formula & space group & functional & bulk modulus [GPa] \\
\hline
Pd$_2$AgSn$_2$ & P$\bar{3}$m1 & DFT (PBEsol) & 113 \\
Ti3CoSi2 & Pnnm & DFT (PBEsol) & 165 \\
Li$_5$CuO$_4$ & P$\bar{1}$ & DFT (PBEsol) & 79 \\
LaY$_3$Sn$_4$ & Cm & DFT (r2SCAN) & 66 \\
Pd4AgO8 & C2/m & MACE-MPA-0 (machine-learned potential) & 63 \\
Ag$_3$Cu$_4$ & I4/mmm & EAM (force field) & 128 \\
KMgAgSe$_2$ & P2/c & DFT (PBEsol) & 19 \\
AgCo$_4$MnTe$_8$ & F$\bar{4}$3m & MACE-MPA-0 (machine-learned potential) & 56 \\